crystal  case  method  shortest Cl–Ru distance between the molecule and the surface (Cl in the molecule, Ru in the surface) [Å]  shortest Hf–Ru distance between the molecule and the surface (Hf in the molecule, Ru in the surface) [Å]  vertical distance of the precursor's Hf above the undisturbed layer's highest heavy atom [Å]  total Bader charge of the adsorbed molecule [e]
bare Ru(0001)  HfCl4 adsorbed on a full inhibitor layer of butylamine (bound by BuNH2 → C4H10N* + ½ H2; 2.5 per nm²), less one molecule per cell,, 1.57 nm² cell  r²SCAN+rVV10  2.55  2.45  -2.0  -0.58